Computed values

According to r2SCAN, HfO2: polar orthorhombic HfO2 with 3 Si and 1 H added, and 3 Hf removed, in charge state −1, structure 6adc8f has an energy relative to the starting structure of -2.30 eV. At the r²SCAN+rVV10 level, Ge1 O6 Pb2 Si1 (No. 163) shows a cell volume per atom of 15 A^3/atom. According to r2SCAN, an interstitial H atom (Hᵢ) in B2 Ir3 Pa1 (No. 191) has a binding energy of a single interstitial H atom of -0.92 eV, a V(host + one H atom) − V(host) of 2.7 Å^3 and a total magnetic moment of the cell with one extra H atom relative to the pristine cell of -0.48 μB. According to our DFT code (PBE), the iridium (111) surface capped with Pt₃Pd (100 Pa, 35 °C) has a lowest second-layer exchange energy of 0.45 eV, a barrier for the reaction of atomic oxygen with atomic hydrogen of 0.89 eV, a barrier to reaction between OH and H of 0.31 eV and a log10 t_clean (t_clean in seconds) of 1.63. At the PBE level, B1 C1 Lu1 Re2 (No. 63) (compare: mixture) shows a V_atom (PBE) of 13.26 A^3/atom and an energy of formation calculated with the PBE functional of -0.368 eV per atom. According to r2SCAN, H2 Mg7 O8 (No. 164) has a crystallographic density D_x of 3.31 g/cc, an energy relative to competing phases of 10 meV/atom and a cohesion energy of 4.95 eV per atom. According to r²SCAN, with faces that a learned potential relaxed and DFT didn't, F6 Nb1 Tl1 (No. 148) has an E_f (5 nm NP, from slabs relaxed by MLIP, not DFT) of -3.078 eV per atom. At the r²SCAN+rVV10 level, Pb3Mg4TiO12 (P1) shows a crystallographic density D_x of 6.93 g/cc, an energy relative to competing phases of 26 meV/atom and a cohesion energy of 4.97 eV per atom. At the VASP (PBEsol) level, GaSb with 40% AlSb, doped with 10^17 cm⁻³ Zn, grown at 700 °C with anion share 0.4 shows a decimal logarithm of the hole number density per cubic centimetre of 17.64, an E_A − E_V of 0.0184 eV, a log10 of the compensating charge density in e/cm³ of 14.71 and a dopant chemical potential relative to saturation of -1.13 eV. According to r2SCAN, a (001) slab of Ba1 Ca1 Pt2 (No. 59) has a specific surface energy of 0.3 J/m2. At the r2SCAN level, B12 Mg2 Nb3 Y2 (No. 160) shows a crystallographic density D_x of 5.17 g/cc, an energy relative to competing phases of 79 meV/atom, a cohesion energy of 6.14 eV per atom and a density of states at the Fermi level of 0.19 per eV per atom. At the r²SCAN+rVV10 level, Ba1 Ni1 P2 Ru1 (No. 129) shows a crystallographic density D_x of 6.28 g/cc, an energy relative to competing phases of 10 meV/atom, a cohesion energy of 5.16 eV per atom and a density of states at the Fermi level of 0.58 per eV per atom. At the r2SCAN level, Al1 La2 O6 Sc1 (No. 148) shows a crystallographic density D_x of 6.14 g/cc, an energy relative to competing phases of 19 meV/atom and a cohesion energy of 6.96 eV per atom. According to r2SCAN, a (110) slab of Ge1 Li2 Ru1 (No. 216) has a work function φ of 3.4 eV. According to our DFT code (PBEsol), Si: the Si(001) surface with 1 B and 1 C added, structure 6e8821 has an energy relative to the starting structure of -1.14 eV. According to r²SCAN+rVV10, H1 K1 Sn2 (No. 156) has a total magnetic moment per atom of 0.0 μ_B/atom. According to r2SCAN, the (001) surface of Ac3Au2Si2 (Imm2) has a specific surface energy of 0.5 J/m2. According to r2SCAN, Re2 Si2 V1 (No. 127) has a cell volume per atom of 14 A^3/atom. According to VASP (PBE), AlInAs₂ with a dopant density of 5 × 10¹⁶ cm⁻³ over a thickness of 0.5 µm has a breakdown voltage V_B of 18.0 V, a decimal logarithm of the current density due to tunnelling at breakdown of 3.03 A/cm², an electron ionisation threshold energy of 2.67 eV and a drift velocity of electrons at the breakdown electric field of 0.584 10⁷ cm/s. According to r²SCAN+rVV10, Pb7BeI16 (Cm) has a cell volume per atom of 42 A^3/atom. According to PBE-D3(BJ), chabazite-type SiO₂ at 0.8 bar and 290 K has a relative energy (quartz form = 0) of 14.2 kJ/mol per T. According to RPBE with the computational hydrogen electrode, the +1% strained Pd₃Au/Ir(111) surface has an overpotential for the oxygen reduction reaction of 0.565 V. At the VASP (RPBE) level, Rh(111) with a lattice strain of +2% (160 °C, 100 Pa) shows a lowest second-layer exchange energy of 0.00 eV, a barrier for the reaction of atomic oxygen with atomic hydrogen of 1.27 eV, a barrier to reaction between OH and H of 0.96 eV and a log10 t_clean (t_clean in seconds) of 1.37. At the r²SCAN+rVV10 level, a (110) slab of Au1 La2 Pt1 (No. 225) shows a specific surface energy of 0.9 J/m2.